Computed values

r2SCAN+rVV10 predicts that Si(OEt)4 adsorbed on bare Ta(110) (coverage 0.81 per nm², reacted: split into SiC6H15O3 (on Ta) and C2H5O (on Ta), 1 Si-O bond opened) (remark: this method missed its lab check; other products may be lower) has an adsorption energy of the reacted state relative to the gas-phase molecule (negative if exothermic) of -4.21 eV. r2SCAN+rVV10 gives SiHCl3 on bare hex-La2O3(0001) (coverage 0.83 per nm², reacted: split into SiHCl2 (on La and O) and Cl (on La), 1 Si-Cl bond opened) (remark: not checked against measurements; other products may be lower) an adsorption energy of the reacted state relative to the gas-phase molecule (negative if exothermic) of -2.59 eV. rev-vdW-DF2 predicts that Hf(NEtMe)4 adsorbed on bare Ti(0001) (coverage 0.64 per nm², reacted: split into HfC12H30N4 (on Ti) and 2 × H (on Ti), 3 C-H bonds opened and 1 Hf-H and 1 Hf-C bonds formed) (remark: the same calculation in r2SCAN+rVV10 missed its lab check; other products may be lower) has an adsorption energy of the reacted state relative to the gas-phase molecule (negative if exothermic) of -6.64 eV. rev-vdW-DF2//r2SCAN+rVV10 predicts that H2O2 on the bare GaN(10-10) surface (coverage 1.01 per nm², reacted: split into O2H (on Ga) and H (on N), 1 O-H bond opened) (remark: not checked against measurements; other products may be lower) has an adsorption energy of the reacted state relative to the gas-phase molecule (negative if exothermic) of -2.69 eV.